Calculated properties

DFT (r2SCAN) gives Y8Se3S4 (C2/m) an elastic constant (C46) of -1.9 GPa.

DFT (r2SCAN) gives HoRe2 (P63/mmc) an elastic constant (C11) of 315 GPa, an elastic constant (C12) of 182 GPa, an elastic constant (C13) of 164 GPa, an elastic constant (C33) of 325 GPa and an elastic constant (C44) of 39.7 GPa.

r2SCAN+rVV10 gives anti-PbCl2-type cesium selenide an elastic constant (C44) of 6.0 GPa, an elastic constant (C55) of 7.0 GPa and an elastic constant (C66) of 8.2 GPa.

DFT (r2SCAN) gives Y2Ru2Si2B (C2/m) an elastic constant (C46) of -9.1 GPa.

DFT (r2SCAN) gives CrZr2Se4 (C2/m) an elastic constant (C44) of 49.3 GPa, an elastic constant (C55) of 45.3 GPa, an elastic constant (C66) of 26.3 GPa, an elastic constant (C15) of -7.2 GPa, an elastic constant (C25) of 4.2 GPa and an elastic constant (C35) of 1.3 GPa.

DFT (r2SCAN) gives HfTa3Si2 (Fmm2) an elastic constant (C44) of 96.1 GPa, an elastic constant (C55) of 158 GPa and an elastic constant (C66) of 159 GPa.

DFT (r2SCAN) predicts that Ca2Rh4Ga3Ge (P-4m2) has an elastic constant (C11) of 166 GPa, an elastic constant (C12) of 85.7 GPa, an elastic constant (C13) of 98.4 GPa, an elastic constant (C33) of 154 GPa, an elastic constant (C44) of 27.6 GPa and an elastic constant (C66) of 32.0 GPa.

r2SCAN+rVV10 gives C6H11N7O4 (P-1) an elastic constant (C11) of 25.4 GPa, an elastic constant (C12) of 8.3 GPa, an elastic constant (C13) of 14.6 GPa, an elastic constant (C22) of 80.6 GPa, an elastic constant (C23) of 24.3 GPa and an elastic constant (C33) of 90.4 GPa.

r2SCAN+rVV10 gives C12H7N2O7Pr (Cc) an elastic constant (C46) of 3.3 GPa.

r2SCAN+U gives Magnéli phase Ti6O11 an elastic constant (C11) of 311 GPa, an elastic constant (C12) of 135 GPa, an elastic constant (C13) of 150 GPa, an elastic constant (C22) of 345 GPa, an elastic constant (C23) of 122 GPa and an elastic constant (C33) of 333 GPa.

DFT (r2SCAN) predicts that BaCaPtO3 (C2/m) has an elastic constant (C46) of 11.4 GPa.

DFT (r2SCAN) predicts that Li2ZrTeO6 (R3) has an elastic constant (C15) of 13.7 GPa.